First-principles data

Mn7Si12 (I4122)
functional: r2SCAN
remark: the magnetic order is undecided
total magnetic moment per atom: 0.0 Bohr magnetons per atom

TiNbAl2 (I4/mmm, No. 139)
functional: PBEsol
total magnetic moment per atom: 0.0 Bohr magnetons per atom

NiB (Pnma, No. 62)
functional: r2SCAN
total magnetic moment per atom: 0.0 Bohr magnetons per atom

Sr2CaHgMo4O16 (P-4, No. 81)
functional: r²SCAN+rVV10
total magnetic moment per atom: 0.0 Bohr magnetons per atom

Cs2MgSnSe2S2 (P2_12_12, No. 18)
functional: PBEsol
total magnetic moment per atom: 0.0 Bohr magnetons per atom

LiCu6O8F (R3m)
functional: r2SCAN
total magnetic moment per atom: 0.1 Bohr magnetons per atom

CoNi2Os2Pt4 (I4/mmm, No. 139)
functional: r2SCAN
remark: the magnetic order is undecided
total magnetic moment per atom: 0.5 Bohr magnetons per atom

Sn3O2Br2 (P21/m)
functional: r²SCAN+rVV10
total magnetic moment per atom: 0.0 Bohr magnetons per atom

Sc3GaO6 (R-3, No. 148)
functional: HSE06
total magnetic moment per atom: 0.0 Bohr magnetons per atom

Rb2BaO2 (P-3m1, No. 164)
functional: r2SCAN
total magnetic moment per atom: 0.0 Bohr magnetons per atom

La2WO6 (P21/c)
functional: r²SCAN+U
total magnetic moment per atom: 0.0 Bohr magnetons per atom

Rb2Mg3Mo6O16 (P-3m1)
functional: r2SCAN
total magnetic moment per atom: 0.0 Bohr magnetons per atom

Mg3In6Te8 (P-3m1, No. 164)
functional: r²SCAN+rVV10
total magnetic moment per atom: 0.0 Bohr magnetons per atom

CsY2CuTe2Se2 (P3m1, No. 156)
functional: r²SCAN+rVV10
total magnetic moment per atom: 0.0 Bohr magnetons per atom

La5CeTaN8 (Immm, No. 71)
functional: r2SCAN
total magnetic moment per atom: 0.0 Bohr magnetons per atom

B2 TaMo
functional: r2SCAN
total magnetic moment per atom: 0.0 Bohr magnetons per atom

HfMnSi (Pnma, No. 62)
functional: r2SCAN
total magnetic moment per atom: 0.0 Bohr magnetons per atom

Mn2NbGa (Cmcm, No. 63)
functional: r2SCAN
total magnetic moment per atom: 0.0 Bohr magnetons per atom

PdS2 (P-1, No. 2)
functional: r²SCAN+rVV10
total magnetic moment per atom: 0.0 Bohr magnetons per atom

K2V2Mo2SiO12 (P2_12_12_1, No. 19)
functional: r²SCAN+rVV10
total magnetic moment per atom: 0.0 Bohr magnetons per atom

CoSO4 (Cmcm)
functional: r²SCAN+U
total magnetic moment per atom: 0.0 Bohr magnetons per atom

Ba3Hf2TaNbO12 (Cm, No. 8)
functional: HSE06
total magnetic moment per atom: 0.0 Bohr magnetons per atom

antiperovskite Sr3GeO (Pnma, No. 62)
functional: r²SCAN+rVV10
total magnetic moment per atom: 0.0 Bohr magnetons per atom

La4Bi2O9 (P1)
functional: r2SCAN
total magnetic moment per atom: 0.0 Bohr magnetons per atom